At the transition-state theory on rev-vdW-DF2//r2SCAN+rVV10 (no better than guessing on published processes) level, the initial uptake of tricarbonyl(trimethylenemethane)ruthenium after the inhibitor pyridine (100 Pa; a layer with a one-molecule gap in each cell wherever it stays) on bare TiN(100) versus amorphous SiO<sub>2</sub> with 4.1 OH per nm² (precursor partial pressure 10 Pa) (remark: this method missed its lab check on sticking probabilities; first steps on ideal surfaces, not a film's selectivity; one patch of a glass that a learned potential made; the reference surface relaxed to a lower form; the slab has a lower form; this approach missed its lab check on selectivity; uptake on TiN(100) may be too low) shows a log10 of the uptake rate on TiN(100) over that on SiO2 (150 °C) of -16.5.